Within GGA-PBEsol, Ti4Ag2Au3C3 (space group P63/mmc, #194) is found to have a ρ_calc of 10.53 g/cm^3, a formation energy with respect to competing phases of 18 meV per atom and a total DOS at the Fermi energy of 0.32 per eV per atom. Within r2SCAN+rVV10, AlSi2O5F (space group P-1, #2) is found to have a net magnetic moment μ of 0.00 Bohr magnetons per atom. Within r²SCAN, LuCoC2 (space group Amm2) is found to have a net magnetic moment μ of 0.00 Bohr magnetons per atom. The (001) face of tantalum monoboride (space group Cmcm, #63) was studied in r²SCAN, where its surface energy γ equals 3.61 J m⁻². The (001) surface of Rh2InGa (space group P4/mmm) was studied in r2SCAN+rVV10, where its surface energy γ equals 1.79 J m⁻². Experiment gives CuGaO2 (R-3m) a density of 6.034 g/cm³ (X-ray). Within r2SCAN+U+rVV10, delafossite copper gallium oxide (space group R-3m, #166) is found to have a ρ_calc of 6.34 g/cm^3 and a formation energy with respect to competing phases of -33 meV per atom. Within r²SCAN, ScNiAl (space group Cmcm) is found to have an average formation energy E_f for a vacancy set of 1.90 eV. CsBaCaH3S (space group P4/nmm, #129) was studied in r²SCAN, where its shear modulus equals 10 GPa and its Young's modulus of elasticity equals 24 GPa.